MoSeS/MoTe2 bilayer by HSE06 with r2SCAN's spin-orbit shift => calculated lower sheet's gap 1.367 eV, calculated upper sheet's gap 1.938 eV
ZrSe2/PtSTe bilayer by HSE06 with r2SCAN's spin-orbit shift (remark: unreliable, as it has next to no gap) => calculated lower sheet's gap 1.230 eV, calculated upper sheet's gap 1.075 eV
HfSSe/Mo0.75W0.25Te2 bilayer by HSE06 with r2SCAN's spin-orbit shift => calculated lower sheet's gap 1.328 eV, calculated upper sheet's gap 1.411 eV
PtS2 on PtSSe by HSE06 with r2SCAN's spin-orbit shift => calculated lower sheet's gap 2.111 eV, calculated upper sheet's gap 2.621 eV
PdS2/PtSeTe bilayer by HSE06 with r2SCAN's spin-orbit shift => calculated lower sheet's gap 1.131 eV, calculated upper sheet's gap 2.214 eV
PdS2/WSe2 bilayer by HSE06 with r2SCAN's spin-orbit shift => calculated lower sheet's gap 1.720 eV, calculated upper sheet's gap 2.214 eV
WSeS on Mo0.75W0.25Te2 by HSE06 with r2SCAN's spin-orbit shift => calculated lower sheet's gap 1.328 eV, calculated upper sheet's gap 1.904 eV
WSSe/PtSSe bilayer by HSE06 with r2SCAN's spin-orbit shift => calculated lower sheet's gap 2.111 eV, calculated upper sheet's gap 1.904 eV
MoSeTe/WSeS bilayer by HSE06 with r2SCAN's spin-orbit shift => calculated lower sheet's gap 1.904 eV, calculated upper sheet's gap 1.592 eV
WSeS/ZrS2 bilayer by HSE06 with r2SCAN's spin-orbit shift => calculated lower sheet's gap 1.981 eV, calculated upper sheet's gap 1.904 eV
HfSSe/Mo0.5W0.5Se2 bilayer by HSE06 with r2SCAN's spin-orbit shift => calculated lower sheet's gap 1.759 eV, calculated upper sheet's gap 1.411 eV
MoS2/Mo0.25W0.75S2 bilayer by HSE06 with r2SCAN's spin-orbit shift => calculated lower sheet's gap 2.048 eV, calculated upper sheet's gap 2.074 eV